r²SCAN+D4 run on N2S3O5 (Cm) finished: total magnetic moment per atom = 0.00 Bohr magnetons per atom